Simulation summary

r2SCAN+rVV10 predicts that a free-standing (010) slab of antipolar orthorhombic (Pbca) Hf₀.₅Zr₀.₅O₂ with 6 cation layers (Miller indices referred to a 10.0 × 5.2 × 5.1 Å cell, alternating Hf and Zr planes, under -1.5% biaxial strain, clean surfaces) (remark: not checked against measurements) has a mean bond distance from O to its 2 nearest-neighbor cations at the surface where the vacuum level is higher of 1.99 Å, an average Bader charge of O bonded to 2 cations at the surface with the higher vacuum level of -1.24 e, a mean bond distance from O to its 3 nearest-neighbor cations at the surface where the vacuum level is higher of 2.14 Å and an average Bader charge of O bonded to 3 cations at the surface with the higher vacuum level of -1.34 e.
RPBE//rev-vdW-DF2 gives cyclo[CH₂CH₂CH₂CHCH](ads) on RhSi(011) (Si-terminated, MnP prototype, b < a < c) (remark: the same calculation in rev-vdW-DF2 missed its lab check) an adsorption energy E_ads (negative = bound) of -0.11 eV and a ΔE_f [CH₄(g)/H₂(g) reference] of 5.26 eV.